{"compound": "(11-20)-oriented cobalt monoselenide surface", "space_group": "P63/mmc, hexagonal", "system": "thickness t = 3.5 Å", "method": "DFT-PBEsol", "mean distance to the nearest neighbour [Å]": 2.301, "distance between the film's outermost nuclei [Å]": 2.284, "shortest distance between two atoms [Å]": 2.301}
{"compound": "(010)-oriented PbSi3CGe3 surface", "space_group": "Cm, monoclinic", "system": "thickness t = 3.8 Å", "method": "DFT-PBEsol", "computed band gap [eV]": 0.00}
{"compound": "TaNbCN", "space_group": "R3m, rhombohedral", "system": "V_Nb^0 defect, 28-site supercell", "method": "DFT-r2SCAN", "density of states within about 0.4 eV of the Fermi level [states/eV per atom]": 0.281}
{"compound": "iron nickel silicide FeNiSi2", "space_group": "P21, monoclinic", "system": "(001) facet, thickness t = 8.9 Å", "method": "PET-OMAD-S (machine-learned potential)", "surface energy [J/m2]": 2.89}
{"compound": "strontium tin hafnium oxide Sr3SnHf2O9", "space_group": "Cmmm, orthorhombic", "method": "DFT-PBEsol", "density [g/cm³]": 7.169, "mean distance to the nearest neighbour [Å]": 2.206, "lattice constant a [Å]": 5.768, "lattice constant b [Å]": 17.30, "lattice constant c [Å]": 4.096, "mean distance from Hf to its 6 nearest neighbours [Å]": 2.044}
{"compound": "In5GaN6", "space_group": "P31m", "system": "(10-10) surface, 5.2 Å film", "method": "DFT-HSE06", "computed smallest direct gap [eV]": 1.156}
{"compound": "cerium hexaboride", "space_group": "Pm-3m, cubic", "method": "DFT-PBEsol", "largest spin moment on one atom [μB]": 0.492, "lab value": "ordered moment = 0.7 μB (CaB6 type, for Ce, 1.3 K)"}
{"compound": "Mg3ZnO4", "space_group": "Pm-3m", "method": "PBE+D3(BJ)", "remark": "doubtful: it includes the strain energy of another functional's geometry", "energy of formation [eV/atom]": -2.44}